Simulation summary

Formula & Space group & Case & Method & Quadrupole coupling eQVzz/h of ⁹¹Zr [MHz] & Net spin on the atom (in its Voronoi cell) [electrons] \\
\hline
monoclinic ZrO2 & P21/c & F on O's site next to interstitial F, charge +1, spin 1/2, on the O site with 3 Zr at a mean 2.09 Å, about C1 symmetry, nucleus: Zr with 7 O at 2.05 to 2.27 Å, 3.53 Å from the atom with the most spin & r2SCAN on HSE06 geometries & -19.6 & -0.001 \\